At the r²SCAN level, YMgPt$_4$Ga$_2$ [R$\bar{3}$m] shows a calculated electronic band gap of 0.0 eV.
At the HSE06 level, Y$_5$Si$_3$N$_9$ [Cmce] shows a calculated electronic band gap of 3.0 eV.
At the HSE06 level, KNaSe$_3$ [Cmc2$_1$] shows a calculated electronic band gap of 1.6 eV.
According to r²SCAN, In$_3$Ga$_3$Sn [R$\bar{3}$] has a calculated electronic band gap of 0.0 eV.
According to HSE06, Cs2K4Be2O5 [C2/m] has a calculated electronic band gap of 4.2 eV.
According to r²SCAN, CrPd$_2$Si$_3$ [Pmc2$_1$] has a calculated electronic band gap of 0.0 eV.
At the HSE06 level, ZrAu$_6$Zn [C2/m] shows a calculated electronic band gap of 0.0 eV.
According to r²SCAN, CsIrV$_2$O$_8$ [P$\bar{3}$] has a calculated electronic band gap of 0.0 eV.
According to HSE06, NpBr$_4$ [C2/m] has a calculated electronic band gap of 2.1 eV.
According to HSE06, Ba$_4$PtO$_6$ [R$\bar{3}$c] has a calculated electronic band gap of 3.4 eV.
According to HSE06, RbGeI$_2$Br [Cm] has a calculated electronic band gap of 1.0 eV.
At the HSE06 level, Sr$_2$La$_4$Mg$_2$RuO$_{12}$ [I4/mmm] shows a calculated electronic band gap of 0.0 eV.
According to HSE06, MnInF$_5$ [Immm] has a calculated electronic band gap of 4.1 eV.
According to HSE06, C9H20Br4ClN [I-4] has a calculated electronic band gap of 4.0 eV.
At the HSE06 level, Zn$_3$(PO$_4$)$_2$·8H$_2$O [C2/m] shows a calculated electronic band gap of 6.2 eV.
According to HSE06, CsCo$_2$PaO$_6$ [Cmcm] has a calculated electronic band gap of 3.4 eV.
At the HSE06 level, NpCl6 [R-3] shows a calculated electronic band gap of 2.7 eV.
According to HSE06, Ag$_3$PdBr$_8$ [R$\bar{3}$m] has a calculated electronic band gap of 0.0 eV.
At the HSE06 level, Ba3SrCl4F4 [P4mm] shows a calculated electronic band gap of 6.8 eV.
According to HSE06, NaTl$_2$GaI$_4$ [P2/m] has a calculated electronic band gap of 2.2 eV.
At the HSE06 level, Li$_8$TcO$_6$ [R$\bar{3}$] shows a calculated electronic band gap of 3.5 eV.
According to HSE06, CaY$_2$ZrO$_6$ [R3] has a calculated electronic band gap of 6.2 eV.
At the HSE06 level, GdMnFeSi2 [I-4m2] shows a calculated electronic band gap of 0.0 eV.
At the HSE06 level, La$_6$IrO$_{12}$ [R$\bar{3}$] shows a calculated electronic band gap of 2.3 eV.